ZrSnS4 (P2/m); MACE-MPA-0+D3(BJ) (machine-learned potential); polycrystalline shear modulus in the Voigt-Reuss-Hill approximation 24.42 GPa; VRH-averaged elastic modulus E 62.49 GPa; Poisson's ratio (Voigt–Reuss–Hill average) 0.279